WMo₃S₈ (space group Imm2), (010) plane strained biaxially by +2%, remaining dimensions unchanged by GFN1-xTB (tight binding) -> mean electron mass 0.75 electron masses
GeSi₂ (space group Imma), at a pressure of 6 GPa by GFN1-xTB (tight binding) (remark: doubtful: the gap is so narrow that the bands may be inverted) -> mean electron mass 0.36 electron masses
MgCdZnO₃ (space group P2₁), (001) plane strained biaxially by -1.5% by PBEsol (remark: doubtful: it relaxed to a cell whose proportions differ from the given one's by over 8%) -> mean electron mass 0.20 electron masses
AgTaO₃ (space group R3̄c), uniaxial [0001] strain of +1.5%, laterally clamped by LDA -> mean electron mass 0.43 electron masses
M'-YTaO₄ (space group P2/c) by PBEsol -> mean electron mass 1.69 electron masses
ZrSn₃S₈ (space group R3̄m), uniaxial [0001] strain of +1.6%, laterally clamped by WC -> mean electron mass 0.54 electron masses
In₂AlN₃ (space group P3̄m1) by WC -> mean electron mass 0.14 electron masses
layered α-LiAlO₂, (0001) plane strained biaxially by +1.5% by PBE -> mean electron mass 0.50 electron masses